DFT results

rev-vdW-DF2 gives SnAu$_2$SrBa (space group Imm2, #44) (Imm2 chemical order, 47% hetero-pairs) (remark: doubtful: it includes the strain energy of another functional's geometry) an energy per atom referenced to the Imm2-ordered phase with 100% unlike pairs of -3.414 meV atom⁻¹.
GGA-PBEsol gives Al$_3$Co$_3$Nb$_2$TaLi$_3$ (space group Imm2, #44) (Imm2 chemical order, 33% hetero-pairs) an energy per atom referenced to the Imm2-ordered phase with 100% unlike pairs of 144.7 meV atom⁻¹.